Pb3SnTe4 (space group Pmm2) | r2SCAN+rVV10 | magnetization M 0.0 μB/atom
tetragonal NTeTh (space group P4/nmm) | r2SCAN | magnetization M 0.2 μB/atom